Simulation summary

When TaWAs2 (space group Pmm2) (-1% uniaxial strain along [001]) is calculated with GGA-PBEsol, the longest distance from Ta to its first shell of neighbours is 2.581 Å and the mean transverse strain is 0.271 %.
When Re2MoO9 (space group P4/mmm) (+1.5% biaxial strain in the (110) plane) is calculated with DFT-LDA, the strain normal to the (110) plane is -1.207 %.
When beta-GaSe (space group No. 194) (P = 1.5 GPa) is calculated with PBE+D3(BJ), the hole mass (harmonic mean over directions) is 0.203 m_e. Experiment gives GaSe (hexagonal, P63/mmc) at ambient pressure a hole mass of 0.2 m_e (along c).
We ran GGA-PBE on chalcopyrite InAgSe2 and found that its density is 5.458 g/cm³, its mean distance to the nearest neighbour is 2.653 Å, its lattice constant a is 6.194 Å, its lattice constant c is 12.07 Å and its mean distance from the Ag site to its 4 nearest neighbours is 2.673 Å. As measured, it has a density of 5.82 g/cm³ (chalcopyrite, 298 K) and a = 6.101, c = 11.691 Å (chalcopyrite, 301 K, X-ray powder diffraction).
We ran LDA (VWN) on Ni2CuSn (space group R3m) (+2% biaxial strain in the (0001) plane) and found that its density of states within about 0.2 eV of the Fermi level is 0.521 states/eV per atom.
We ran GGA-PBEsol on orthorhombic ordered Sn0.5Si0.5O2 (space group No. 20) (+2% biaxial (001) strain at constant perpendicular cell length) and found that its calculated smallest direct gap is 3.045 eV.
We ran DFT-LDA on a freestanding sheet of ordered W0.5Mo0.5Se2 (strained +1% along both in-plane axes) and found that its electron affinity is 3.9 eV.
We ran r²SCAN on hexagonal MoTaN2 (space group No. 187) (P = 6 GPa) and found that its lattice constant a is 2.894 Å, its lattice constant c is 5.695 Å, its density is 12.26 g/cm³, its mean distance to the nearest neighbour is 2.195 Å and its mean distance from the Mo site to its 6 nearest neighbours is 2.195 Å.